DFT results

According to r2SCAN, NiPdSn4 (space group No. 123) (remark: metallic, and in good metals electrons carry most of the heat) has an electronic thermal conductivity by Wiedemann Franz at 300 K of 64 W/(m K), a bulk over shear modulus of 3.08, a longitudinal sound speed of 3.99 km/s, a transverse sound speed of 1.90 km/s, a mean sound speed of 2.13 km/s, a Debye temperature of 229 K and a minimum lattice thermal conductivity of 0.56 W/(m K).
According to r²SCAN+U, Bi2MnSnO6 (space group No. 146) has a mean electron mass of 0.96 electron masses.
At the r2SCAN level, Ba7Sc(BO3)6 (space group No. 148) shows a field gradient Vzz (Sc) of 1.37 ×10²¹ V/m², a field gradient's asymmetry (Sc) of 0.00, a quadrupole coupling size (Sc) of 7.28 MHz, a highest NQR line (Sc) of 1.56 MHz, a field gradient Vzz (B) of 2.62 ×10²¹ V/m² and a field gradient's asymmetry (B) of 0.17.
According to r2SCAN, HfFeAl5 (space group No. 123) has a net moment of 0.00 μB per atom.
At the r²SCAN+U level, NiAs2O6 (space group No. 162) shows a volume of 9.8 Å³ per atom.
According to r²SCAN+rVV10, NiSe4 (space group No. 14) has a magnetisation of 0.049 T and a spin polarisation at Fermi level of 26 %.
According to r²SCAN+U, BaMn(PO4)2 (space group No. 12) has a distance to the next valence band of its spin of 0.01 eV.
At the r²SCAN+rVV10 level, Fr4O5At (space group No. 79) shows a mean electron mass of 6.40 electron masses.
According to r²SCAN+rVV10, C12H14Br2N2Zn (space group No. 15) has a volume of 10.9 Å³ per atom.
At the r2SCAN level, Pu2Br2F3 (space group No. 12) shows a calculated least direct gap of 0.48 eV and a calculated band gap with spin-orbit coupling of 0.46 eV.
According to r²SCAN+rVV10, AgIn5Se4S4 (space group No. 111) has a shear modulus of 14.9 GPa, a Young's modulus of 39.1 GPa, a Poisson ratio of 0.31, a density of 4.99 g/cm³, a hydrostatic bulk modulus of 33.6 GPa and a universal anisotropy index of 1.4.
According to r²SCAN+rVV10, CaBi2O4 (space group C2/m) has a distance to the next valence band of 0.19 eV.
At the r2SCAN level, IrZn4 (space group C2/c) shows a volume of 13.8 Å³ per atom.
At the r2SCAN level, Ba7Sn3O2 (space group Cmmm) shows a density of 5.57 g/cm³.
According to r2SCAN, ZnSbF6 (space group No. 148) has a shear modulus of 21.4 GPa, a Young's modulus of 43.4 GPa, a Poisson ratio of 0.01, a density of 4.33 g/cm³, a hydrostatic bulk modulus of 10.4 GPa and a universal anisotropy index of 4.5.
At the r²SCAN+rVV10 level, Ba2CrTiSe6 (space group P-3m1) shows a nearest neighbours (Cr–Se) of 2.52 Å, a nearest neighbours (Ti–Se) of 2.54 Å and a nearest neighbours (Ba–Se) of 3.48 Å.